DFT results

compound & symmetry & system & functional & remark & result & lab value \\
\hline
Ag1 F4 Y1 & R-3m & hafnium-on-yttrium substitution (HfY), substitution level 1/4 & LDA & - & calculated widest gap near the Fermi level 1.828 eV; calculated gap between filled and empty levels 0.000 eV & - \\
Al3NP2 & P3m1 & (11-20) surface, 3.6 Å film & MACE-MPA-0+D3(BJ) (machine-learned potential) & - & surface energy 0.7 J/m2 & - \\
C2 Nb1 Ta1 & P-6m2 & (11-20) face, slab thickness = 5.6 Å & PBEsol & - & density of states within about 0.2 eV of the Fermi level 0.269 states/eV per atom & - \\
N1 Ru1 Ta1 & P4/nmm & (1 0 0) face, slab thickness = 6.0 Å & PBE & - & work function 4.2 eV & - \\
Hf1 S4 Sn1 & Imma & neutral sulfur vacancy (VS) (next to 1 Hf and 2 Sn), supercell size: 24 atoms, reference: pure elements & RPBE & doubtful: it includes the strain energy of another functional's geometry & defect formation energy 0.9 eV & - \\
H2 Sr1 & Fm-3m & (1 1 1) face, slab thickness = 10.2 Å & r2SCAN & - & ionization energy 4.4 eV & - \\
Ge4 S2 Se1 Te1 & Pm & neutral selenium vacancy (VSe), supercell size: 32 atoms, reference: pure elements & r²SCAN+rVV10 & doubtful: it includes the strain energy of another functional's geometry & defect formation energy 2.5 eV & - \\
Si5GeN8 & Pm & - & PBEsol & - & energy of formation -1.0 eV/atom & - \\
Al1 As3 Ga2 & P3m1 & neutral aluminum-on-gallium antisite (AlGa) (site 2 of 2), simulation box of 24 atoms & PBE & - & mean outward shift of the defect site's first shell of neighbours -0.013 Å; largest shift of a host atom 0.013 Å & - \\
A-Gd2O3 & - & - & PBEsol & - & lattice constant a 3.705 Å; lattice constant c 5.835 Å; density 8.676 g/cm³; mean distance to the nearest neighbour 2.299 Å; mean distance from Gd to its 7 nearest neighbours 2.393 Å & Gd2O3 (cubic, Ia-3): density = 7.618 g/cm³ \\
Zn4Se2TeS & I-42m & - & SevenNet-l3i5 (machine-learned potential) & - & shear modulus (Hill average) 21.49 GPa; Young's modulus (Hill average) 57.37 GPa; highest zone-centre vibration of the computed cell 271.2 cm⁻¹; energy of mixing from Zn2SeTe and Zn2SeS in the P-4m2 structure 7.761 meV/atom; Poisson's ratio (Hill average) 0.335; longitudinal speed of sound in a polycrystal 4.160 km/s & - \\
Fe2PtNi & C2/m & (010) surface, 8.0 Å film & PBE & - & density of states within about 0.2 eV of the Fermi level 0.964 states/eV per atom; spin polarisation near the Fermi level -68.17 %; largest spin moment on one atom 3.017 μB & - \\
Ga2 In1 O6 Sc1 & P-3m1 & germanium-on-gallium substitution (GeGa), substitution level 1/6 & PBEsol & - & substitution energy 1.7 eV & - \\
GaAl3N4 & P3m1 & (11-20) surface, 6.3 Å film & PBE+D4 & doubtful: it includes the strain energy of another functional's geometry & surface energy 2.5 J/m2 & - \\
Ni2 Pd4 Si3 & Amm2 & - & PBEsol & - & density of states within about 0.2 eV of the Fermi level 0.228 states/eV per atom; shear modulus (Hill average) 64.70 GPa; Young's modulus (Hill average) 175.8 GPa & - \\
CsCl-type LaZn & Pm-3m & indium-on-zinc substitution (InZn), substitution level 1/16 & r2SCAN & - & density of states within about 0.4 eV of the Fermi level 0.928 states/eV per atom & - \\
CuPt-ordered InAlP2 & - & (11-20) face, slab thickness = 6.0 Å & PBEsol & - & ionization energy 5.5 eV & - \\
GeCr2SiTe6 & R3 & sheet, 1 layer & MACE-MPA-0+D3(BJ) (machine-learned potential) & - & cleavage energy 0.4 J/m2 & - \\
Fe1 Mn1 & P4/mmm & - & PBE & doubtful & density of states within about 0.2 eV of the Fermi level 1.518 states/eV per atom; mean Fermi velocity 3.244 10⁵ m/s & - \\
Pb2 S1 Se1 & P4/mmm & (1 1 0) face, slab thickness = 12.0 Å & WC & doubtful: it includes the strain energy of another functional's geometry & surface energy 0.2 J/m2 & - \\
In5AlN6 & P-4m2 & - & PBEsol & - & volume 15 Å³/atom & - \\
Al4 Co1 Ni1 Ru2 & Cmmm & - & LDA & doubtful: it includes the strain energy of another functional's geometry & energy of formation -0.7 eV/atom & - \\
As1 Li1 Mg1 & F-43m & (1 1 0) face, slab thickness = 6.6 Å & HSE06@PBE & - & electron affinity 3.1 eV & - \\
As1 Ga1 In1 Sb1 & P3m1 & tin-on-antimony substitution (SnSb), substitution level 1/9 & PBE+D3(BJ) & doubtful: the moment doesn't fit the electron count, so bands are partly filled on this k-mesh & net spin moment of the cell 0.679 μB; largest spin moment on one atom 0.071 μB & - \\
N5 Ti4 Zr1 & I4/m & - & PBEsol & - & density of states within about 0.2 eV of the Fermi level 0.429 states/eV per atom; shear modulus (Hill average) 180.1 GPa; Young's modulus (Hill average) 446.8 GPa; elastic constant C11 572.9 GPa; elastic constant C12 153.9 GPa; elastic constant C13 131.8 GPa & - \\
In1 N4 Sc2 Y1 & Pmm2 & carbon-on-nitrogen substitution (CN) (site 1 of 4), (001) biaxial strain ε∥ = +2% (ordered-cell indexing), 12.5% C & PBEsol & - & lattice constant a 3.331 Å; lattice constant b 4.715 Å; lattice constant c 6.498 Å; mean distance from the doped site to its 6 nearest neighbours 2.355 Å; change in volume per atom 0.570 % & - \\
MnCoP & Pnma & (010) surface, 6.8 Å film & PBEsol & - & work function 4.6 eV & - \\
chalcopyrite NaPN2 & - & (1 1 0) face, slab thickness = 7.0 Å & LDA & - & ionization energy 5.5 eV & - \\
Ge2 Ta1 & - & (0001) thin film, ca. 11 Å thick, outermost germanium exchanged for aluminum & PBE & - & density of states within about 0.2 eV of the Fermi level 0.601 states/eV per atom & - \\
In2AlGaP4 & Cm & (010) surface, 4.0 Å film & r2SCAN & - & ionization energy 5.8 eV & - \\
Ga1 In1 Se2 & R3m & freestanding sheet, 1-layer slab & PBE+D3(BJ) & doubtful & electron affinity 4.2 eV & - \\
In5P2AsSb2 & R3m & - & MACE-MPA-0+D3(BJ) (machine-learned potential) & - & volume 30 Å³/atom & - \\